DFT results

Al5P2As2Sb [R3m]; PET-OMAD-S (machine-learned potential); elastic stiffness c44 30.91 GPa; Poisson's ratio (Voigt–Reuss–Hill average) 0.287; Vickers hardness (empirical model) 5.108 GPa; longitudinal wave speed c_L in a polycrystal 5.787 km/s; S-wave velocity of the polycrystalline material 3.160 km/s; θ_D^el 369.1 K